Computed values

| formula | symmetry | method | computed band gap [eV] |
|---|---|---|---|
| hexagonal antiperovskite Ba3SbN | - | hybrid DFT (HSE06) | 1.5 |
| TlBeCl3 | No. 62 | hybrid DFT (HSE06) | 3.5 |